[LDA on r²SCAN+rVV10 geometries] freestanding ZrO₂ membrane with (100) faces and 6 cation layers, derived from the polar oIII polymorph (Pca2_1), polar axis c, 1×2 cell, bare, doped with 1 Nb for Zr and 1 N for O per 51 Å² cell, dopants in the middle layers (remark: not checked against measurements; the doped film is only metastable): solution energy of Nb taking up monoclinic NbON and giving off monoclinic ZrO₂ = 0.660 eV per Nb, absolute difference in vacuum-level step between the doped and undoped films = 0.07 eV
[r²SCAN+rVV10] freestanding HfO₂ membrane with (001) faces and 6 cation layers, derived from the polar oIII polymorph (Pca2_1), polar axis c, 1×2 cell, 2 OH⁻ on the positive face and 2 H⁺ on the negative face, co-doped with 1 Nb for Hf and 1 N for O per 52 Å² cell, dopants in the outermost cation layer at the negative face (remark: not checked against measurements): solution energy of Nb taking up monoclinic NbON and giving off monoclinic HfO₂ = -0.805 eV per Nb